DFT results

Formula & Symmetry & System & Functional & Average DOS within approximately ±0.2 eV of the Fermi level [states/eV per atom] \\
\hline
Ag2CuInSe4 & I-42m & (100) face, film thickness 7.1 Å & DFT-PBEsol & 0.389 \\